Simulation summary

r²SCAN+rVV10 run on Cd₂ZnTeSe₂ (space group No. 156), (112̄0) surface finished: surface energy = 0.5 J/m²
DFT-r2SCAN run on ThSiS₄ (space group No. 142), (213) surface finished: surface energy = 0.4 J/m²
DFT-r2SCAN run on LiTa₄B₅ (space group No. 63), (100) surface finished: surface energy = 2.2 J/m²
r²SCAN+rVV10 run on PtAg₂ (space group No. 63), (001) surface finished: surface energy = 1.7 J/m²
r²SCAN+rVV10 run on InBr (space group No. 63), (150) surface finished: surface energy = 0.3 J/m²
DFT-r2SCAN run on NaLiHgZnGa₂S₆ (space group No. 5), (101) surface finished: surface energy = 0.4 J/m²
DFT-r2SCAN run on Hf₃Pt₂CuIn₂Sb (space group No. 119), (116) surface finished: surface energy = 1.9 J/m²
DFT-r2SCAN run on La₂SnO (space group No. 122), (112) surface finished: surface energy = 0.6 J/m²